Compound	Space group	Case	Theory	Remark	Result
MoP (molybdenum phosphide)	P-6m2, hexagonal	free-standing 3.02 nm thick (0001) film, conduction along [11-20] at 300 K, ordered array of 5.5 oxygen adatoms per nm² on the upper face of 19 atomic layers ending in molybdenum on both sides	PBEsol on rescaled r2SCAN geometries	not checked against measurements	width-normalised ballistic conductance for a chemical potential shift of -0.2 eV 20.5 G₀/nm; width-normalised ballistic conductance for a chemical potential shift of -0.1 eV 21.7 G₀/nm; width-normalised ballistic conductance for a chemical potential shift of +0.1 eV 20.7 G₀/nm; width-normalised ballistic conductance for a chemical potential shift of +0.2 eV 20.0 G₀/nm
yttrium aluminum nitride (YAl3N4)	Cm, monoclinic	Pt substitutional on Y, ordered compound, μi set to the pure elements	rev-vdW-DF2 with HSE06 band edges	not checked against measurements	E_form (EF at midgap) 5.18 eV; lowest-formation-energy charge state at midgap 0.00 e
AlH(CH3)2 surface species on the mixed Al–Sc termination of Al3Sc(111) with cyclopentadienyl (Cp) preadsorbed at an areal density of 3.0 nm⁻²	-	lateral cell area: 2.03 nm²	optB88-vdW//rev-vdW-DF2	the same calculation in rev-vdW-DF2 missed its lab check on clean surfaces; the surface itself rearranges; may include a further rebuilding of the surface	ΔE_ads (negative for stable adsorption) -1.42 eV
monoclinic HfO2	P21/c	Sc on Hf's site next to interstitial Li, charge 0	r²SCAN	-	average Bader charge of 2 O atoms 1.7 Å from the defect center -1.33 e; Bader partial charge q on one oxygen atom lying 1.8 Å from the defect center -1.39 e; Bader partial charge q on one oxygen atom lying 2.4 Å from the defect center -1.35 e; average Bader charge of 3 O atoms 2.8 Å from the defect center -1.32 e; Bader partial charge q on one oxygen atom lying 2.9 Å from the defect center -1.35 e; Bader partial charge q on one hafnium atom lying 3.0 Å from the defect center 2.64 e
amorphous Si3N4 with surface NH2 (4.3 nm⁻²) and NH (4.3 nm⁻²)	-	band of the bend of NH bonded to Hf and two Si (the higher in wavenumber of 2 such; one mode per cell) at the reacting site after the step N-H* + Hf(NMe2)4 → N-Hf(NMe2)3* + HNMe2, A_cell = 1.2 nm²	rev-vdW-DF2	such values missed their lab check in r2SCAN+rVV10; one small patch, and a learned potential made the glass; the product may have lower forms	harmonic vibrational frequency 1151 1/cm
thermal ALD of ruthenium on a Ru(0001) surface from Ru(hfac)2(CO)2 (hfac = hexafluoroacetylacetonate) followed by Zn(C2H5)2	-	doses: 10 Pa for 2 s then 100 Pa for 10 s, with 5 s purges, hfac: hexafluoroacetylacetonate	a mean-field microkinetic model on rev-vdW-DF2 (worse than guessing on published processes)	this model missed its lab check; the model has no sink for the precursor's carbon, so any that stays limits growth; no growth of Ru, with solid C favoured; that may be false, as this functional puts deposition too far uphill	net Ru gain per ALD cycle at a substrate temperature of 100 °C 0.00 atoms/nm²; net Ru gain per ALD cycle at a substrate temperature of 200 °C 0.00 atoms/nm²; net Ru gain per ALD cycle at a substrate temperature of 300 °C 0.00 atoms/nm²; net Ru gain per ALD cycle at a substrate temperature of 400 °C 0.00 atoms/nm²
wurtzite zinc oxide	P63mc, hexagonal	In substitutional on Zn neighboring a N substitutional on O, minimum-energy configuration at every charge state	HSE06	not checked against measurements	defect relaxation volume in charge state +1 at EF = E_VBM 9.8 Å³; charge-state +1 relaxation volume, Fermi level pinned to the conduction band edge 12.4 Å³; sensitivity of the defect formation energy to biaxial tensile strain in the (001) plane, charge state +1, electron chemical potential at the VBM -157 meV/%; strain sensitivity of the defect formation energy under [100] uniaxial tensile stress, signed minimum over orientations (q = +1, Fermi level at VBM) -49 meV/%; formation energy change per unit tensile strain under [100] uniaxial stress, highest value over orientations, q = +1, EF at the valence band maximum -42 meV/%
InGaZnO4 (IGZO)	-	recoiling O atom, layered, Ga/Zn ordered, cell edges b < a < c, bound to 2 Ga and 2 Zn, 182 atoms in the cell, 0 K, PKA direction [-0.03 -1 -0.16] (44° from the nearest bond direction), aimed 0.7 Å wide of the Ga atom 3.9 Å ahead, one 17.2 eV recoil trajectory	r2SCAN molecular dynamics	may be off, as a trajectory didn't conserve energy well; may depend on the k-points and the cell's size	potential energy increase ΔU with respect to the ideal lattice after 28.67 fs 11.08 eV; potential energy increase ΔU with respect to the ideal lattice after 43.31 fs 12.22 eV; potential energy increase ΔU with respect to the ideal lattice after 64.56 fs 11.05 eV; potential energy increase ΔU with respect to the ideal lattice after 94.89 fs 12.58 eV; potential energy increase ΔU with respect to the ideal lattice after 138.84 fs 12.28 eV; potential energy increase ΔU with respect to the ideal lattice after 209.36 fs 10.97 eV
TaN (tantalum nitride)	P-6m2, hexagonal	dissolved Ge, chemical potentials bounded by the elemental phases or spontaneous vacancy formation, competing compounds not considered	optB86b-vdW on r2SCAN geometries	the same calculation in r2SCAN missed its lab check; may not be converged with the cell's size; this route is in doubt	activation energy for N-vacancy-mediated diffusion at equilibrium under Ta-rich conditions, referenced to the most stable site 6.19 eV; Q (V_N mechanism, equilibrium, N-rich, from the most stable site) 14.05 eV
α-alumina	-	Mg substitutional on Al neighboring a Zr substitutional on Al, charge 0, atom: O with 2 Al at 1.81 to 1.91 Å, 1 Zr at 1.95 Å and 1 Mg at 2.13 Å, 2.0 Å from the defect	PBEsol ΔSCF on r2SCAN geometries	such values missed their lab check	ΔBE(O 1s) vs. defect-free bulk -0.09 eV
amorphous In-Ga-Zn oxide (In:Ga:Zn = 3:2:1)	-	O atom (bonded to 1 In, 2 Ga and 1 Zn; 2.51 Å from the defect) at an O vacancy holding one H (charge +1; as H on metal; the missing O was bonded to 2 In, 1 Ga and 1 Zn; nearest metals Ga at 1.8 Å, Zn at 2.1 Å, In at 2.2 Å, In at 2.5 Å and In at 3.4 Å)	LAK on r2SCAN geometries	such values missed their lab check; a learned potential made the glass; the sign means little, as η is near 1	¹⁷O QCC (C_Q) 1.69 MHz
double C substitution at adjacent upper and lower Se sites of an isolated 2H-WSe2 monolayer	-	-	HSE06	such sites, shapes and spins missed their lab check	total spin magnetization for charge state +1 1 Bohr magnetons; total spin magnetization for charge state 0 0.0 Bohr magnetons; total spin magnetization for charge state -1 1 Bohr magnetons; total spin magnetization for charge state -2 0.0 Bohr magnetons
PtAl2 (platinum dialuminide)	Fm-3m, cubic	free-standing 0.79 nm thick (100) film, 5 atomic planes, both outermost planes Al, [001] transport at 300 K	r²SCAN	not checked against measurements	conductance per unit width in the ballistic limit 8.34 G₀/nm; ballistic Landauer conductance per cross-sectional area G/A 0.821 ×10¹⁵ S/m²; ballistic conductance per unit area normalised by its bulk value 0.892; σ/σ_bulk (same constant τ) 0.768
α-cristobalite SiO2(101) surface with 4.9 single silanol groups per nm²	-	band of the O-H stretch of weakly hydrogen-bonded OH bonded to Si (the lower in wavenumber of 2 such; one mode per cell) at the reacting site before the step Sn-O-H* + HfCl4 → Sn-O-HfCl3* + HCl (earlier: SnCl4 binds at O-H and loses Cl as HCl, then H2O replaces the grafted group's Cl with OH, releasing HCl (three times)), A_cell = 1.6 nm²	rev-vdW-DF2	such values missed their lab check in r2SCAN+rVV10	harmonic vibrational frequency 3524 1/cm
NbP (niobium phosphide)	I41md, tetragonal	free-standing 0.66 nm thick (112) film, thickness: 6 atomic layers, termination: asymmetric (Nb on top), adsorbate: H (ordered, top side only), coverage: 3.4 atoms/nm²	PBEsol on rescaled r2SCAN geometries	-	DOS at EF per conductor atom 0.646 states/(eV atom)
decomposition of surface-bound CH3CH2I to surface-bound C2H5 and I on Mo(110) with 2.9 coadsorbed (CH3)3CN per nm²	-	lateral cell area: 1.75 nm²	optB88-vdW//rev-vdW-DF2	the same calculation in rev-vdW-DF2 missed its lab check on clean surfaces' barriers; any barrier to entering the layer is left out	transition-state energy relative to the gas-phase reactant -0.73 eV